Computed values

According to GGA-PBEsol, YScGe₂O₇ (C2, No. 5) has a computed electronic band gap of 4.0 eV.

At the HSE level, Al₄P₃Sb (Amm2, No. 38) (-2.4% axial strain in the [100] direction) shows a computed electronic band gap of 0.7 eV.

At the HSE level, CsCl₃ (R3̄m, No. 166) shows a calculated density of 1.973 g/cm3, an average nearest-neighbour interatomic distance of 2.588 Å, a length of lattice vector a of 5.729 Å and an average nearest-neighbor distance at the 6-coordinate Cs site of 3.544 Å.

At the HISS level, NaMoIn₂F₆ (Fm3̄m, No. 225) shows a highest spin magnetic moment among all atomic sites of 2.012 Bohr magnetons.

At the GGA-PBEsol level, RuRh₂Pt (P4/mmm, No. 123) shows a bulk modulus of 306 GPa.

According to CAM-B3LYP, Na₅CuSb₂ (R3̄m, No. 166) has a computed Eg^dir of 3.945 eV.

According to DFT-LDA, LiTiRuSb (F4̄3m, No. 216) has a computed electronic band gap of 0.8 eV.

According to DFT-LDA, Na₃VH₆ (R3̄, No. 148) has an average DOS within approximately ±0.2 eV of the Fermi level of 0.701 states/eV per atom, a spin polarisation near the Fermi level of 100 % and a highest spin magnetic moment among all atomic sites of 1.665 Bohr magnetons.

At the r²SCAN level, fluorite-type strontium dichloride (Fm3̄m, No. 225) (under biaxial strain of -2.4% in the (111) plane) shows a length of lattice vector a of 6.959 Å, a calculated density of 3.131 g/cm3, an average nearest-neighbour interatomic distance of 2.987 Å, a d_min(Cl–first shell) of 2.987 Å, a longest center-to-vertex distance in the Cl coordination polyhedron of 3.091 Å and an ε⊥ (normal to the (111) plane) of 3.203 %. Measurements on unstrained SrCl2 (cubic, Fm-3m) find a = 7 Å and a density of 3.052 g/cm³ (298 K).

According to MACE-MPA-0 (machine-learned potential), Mg6PbO8 (Fm-3m) has a polycrystalline longitudinal elastic wave velocity vl of 6.768 km s⁻¹, a shear sound speed (polycrystalline) of 3.963 km s⁻¹ and a θD from elastic constants of 587.3 K.

According to DFT-LDA, chalcopyrite-type zinc silicon diphosphide (remark: doubtful: it includes the strain energy of another functional's geometry) has a ΔEf of -0.3 eV per atom. Experimentally, it has a formation enthalpy of -123.9 kJ/mol, or -0.321 eV/atom.

At the r2SCAN+D4 level, SrLa2AlC (P4/mmm) shows an average volume per atom of 29 Å³/atom.

At the r²SCAN level, Ca₄Sn₂Se₇S (Pm, No. 6) shows a highest phonon frequency at q = 0 for the cell used in the calculation of 288.7 cm-1 and a mixing enthalpy with respect to Pbam Ca₂SnS₄ and Pbam Ca₂SnSe₄ of -5.001 meV/atom.

According to PET-OMAD-S (machine-learned potential), magnesium molybdate (Cmcm, No. 63) has a G_Hill of 39.70 GPa, a Hill-averaged Young's modulus of 97.03 GPa, an isotropic Poisson ratio (VRH) of 0.222, a polycrystalline longitudinal elastic wave velocity vl of 5.347 km s⁻¹, a shear sound speed (polycrystalline) of 3.196 km s⁻¹ and a θD from elastic constants of 446.4 K.

According to DD-r2SCANH, Sn₂SeS₃ (R3̄m, No. 166) (under biaxial strain of +1.2% in the (0001) plane) has a computed electronic band gap of 1.9 eV.

At the r²SCAN level, K₃InBr₄ (I4/mmm, No. 139) (under biaxial strain of +3.6% in the (001) plane) (remark: without LO-TO splitting) shows a highest phonon wavenumber at q = 0 (without LO–TO splitting) of 129 cm-1.